Calculated properties

When MoNi (space group Pmma) (+2.25% shear strain between [001] and [100]) is calculated with r2SCAN meta-GGA, the mean nearest-neighbour (NN) spacing is 2.565 Å, the minimum distance from Ni to its nearest neighbors is 2.537 Å and the longest Ni bond length in the first coordination shell is 2.740 Å.
We ran r2SCAN meta-GGA on tetragonal ZnLa2BaO5 (space group I4/mcm) and found that its mean clamped-ion dielectric constant is 4.453, its long-wavelength refractive index n∞ averaged over polarisation directions is 2.110 and its optical anisotropy Δn (ne − no) is -0.029.
When SrMgCu2Ge2 (space group P-3m1) (on the lattice of SrMgZn2Ge2) is calculated with r2SCAN meta-GGA, the calculated band gap is 0.00 eV.
When Cu2SnTe3 (space group Imm2) (at 4.5 GPa) is calculated with MN15-L, the near-Fermi-level density of states (DOS, window half-width ≈ 0.2 eV) is 0.046 states/eV per atom.
We ran r2SCAN meta-GGA on tetragonal TiCu4Te4 (space group I-42m) and found that its calculated band gap is 1.07 eV.
Measurements on CdI2 (phase not stated) find a band gap of 3.5 eV. When 6H-cadmium iodide (space group P3m1) is calculated with AK13, the calculated band gap is 3.19 eV.
We ran PET-OMat-S (machine-learned potential) on orthorhombic Pd3Nb3Ti3Zr2Hf (space group Cmm2) and found that its polycrystalline transverse sound velocity is 2.171 km s⁻¹ and its θD from the mean sound velocity is 277.8 K.
We ran DFT (PBEsol) on Mg6Hf2ZrIn3 (space group C2/m) (at 6 GPa) and found that its volume per atom is 19.3 Å³/atom.
We ran DFT (PBEsol) on trigonal W2TaN3 (space group P31m) (remark: without LO-TO splitting) and found that its maximum zone-center phonon frequency (no LO-TO splitting) is 712 1/cm.
When monoclinic RhBiI6 (space group C2) (-1.5% [100] uniaxial strain) is calculated with rVV10, the ΔE vs. the undeformed cell is 0.609 meV/atom and the σ (uniaxial, tension positive) is -0.339 GPa.
We ran optPBE-vdW on trigonal Al2CaC2 (space group P-3m1) and found that its volume per atom is 13.2 Å³/atom.
We ran PET-OMat-S (machine-learned potential) on rhombohedral Ge5S2Se2Te (space group R3m) and found that its incompressibility is 35 GPa.
We ran MS2 on tetragonal BeZnGe2Bi4 (space group I-4) (remark: doubtful: it includes the strain energy of another functional's geometry) and found that its heat of formation is 0.23 eV/atom.
When tetragonal SnScMg2 (space group P4/mmm) (+2.4% equibiaxial strain in (001), other strain components zero) is calculated with DFT (PBEsol) (remark: without LO-TO splitting), the maximum zone-center phonon frequency (no LO-TO splitting) is 256 1/cm.
When tetragonal PbPt4 (space group I4/m) is calculated with r2SCAN meta-GGA, the theoretical density is 19.49 g/cm^3, the mean nearest-neighbour (NN) spacing is 2.772 Å, the unit cell dimension a is 6.358 Å, the lattice parameter c is 4.162 Å and the Pb-site bond length averaged over the 12 nearest neighbours is 2.893 Å.
We ran DFT (PBEsol) on tetragonal TaZrScO6 (space group P42nm) (+1.2% (001) biaxial strain) and found that its volume per atom is 12.3 Å³/atom.